compound & symmetry & system & functional & result \\
\hline
GaAl2Sb3 & P3m1 & - & DFT-PBEsol & lowest Γ-point phonon frequency excluding acoustic modes (imaginary reported as negative) 42.36 cm⁻¹ \\
Ag2BaMgP2O8 & P-3m1 & - & DFT-PBEsol & lowest Γ-point phonon frequency excluding acoustic modes (imaginary reported as negative) -171.0 cm⁻¹; ⟨ε∞⟩ 3.621; polarization-averaged long-wavelength refractive index 1.903; birefringence n∥ − n⊥ relative to the optic axis -0.002 \\
zinc-blende InP & F-43m & +2% uniaxial strain along [111] & DFT-PBEsol & lowest Γ-point phonon frequency excluding acoustic modes (imaginary reported as negative) 287.5 cm⁻¹ \\
ordered ZnS0.5Te0.5 & P6_3mc & - & PET-OMat-S (machine-learned potential) & lowest Γ-point phonon frequency excluding acoustic modes (imaginary reported as negative) 24.64 cm⁻¹ \\
WC-type niobium nitride & - & +1% uniaxial strain along [0001], other dimensions held & DFT (LDA) & lowest Γ-point phonon frequency excluding acoustic modes (imaginary reported as negative) 524.2 cm⁻¹ \\
Zr2N2ClBr & Pmm2 & - & PBE+D3(BJ) & lowest Γ-point phonon frequency excluding acoustic modes (imaginary reported as negative) 55.71 cm⁻¹ \\
ThRh2 & P6_3/mmc & - & DFT-PBEsol & lowest Γ-point phonon frequency excluding acoustic modes (imaginary reported as negative) 63.36 cm⁻¹ \\
Bi2O2Se & I4/mmm & +0.8% biaxial strain in the (001) plane & DFT-PBEsol & lowest Γ-point phonon frequency excluding acoustic modes (imaginary reported as negative) 43.99 cm⁻¹ \\
TiSiC2 & R3m & - & DFT-PBEsol & lowest Γ-point phonon frequency excluding acoustic modes (imaginary reported as negative) 164.2 cm⁻¹; ⟨ε∞⟩ 13.30; polarization-averaged long-wavelength refractive index 3.646 \\
Ca3In2 & P4/mbm & - & AM05 & lowest Γ-point phonon frequency excluding acoustic modes (imaginary reported as negative) 60.88 cm⁻¹ \\
antifluorite Rb2S & Fm-3m & at 2 GPa & PBE+D3(BJ) & lowest Γ-point phonon frequency excluding acoustic modes (imaginary reported as negative) 95.49 cm⁻¹; ⟨ε∞⟩ 3.266; polarization-averaged long-wavelength refractive index 1.807; birefringence n∥ − n⊥ relative to the optic axis 0.000 \\
MnFe2 & P-3m1 & -1.5% biaxial strain in the (0001) plane & DFT-PBE & lowest Γ-point phonon frequency excluding acoustic modes (imaginary reported as negative) 152.8 cm⁻¹ \\